Calculated properties

We ran r2SCAN+rVV10 with HSE06 band edges on MoSeTe on WSTe and found that its Ec(top layer) - Ec(bottom layer) is -0.419 eV.
When a vertical PtSTe/ZrSSe heterostructure of monolayers is calculated with r2SCAN+rVV10 with HSE06 band edges (remark: unreliable, as it has next to no gap), the Ec(top layer) - Ec(bottom layer) is 0.967 eV.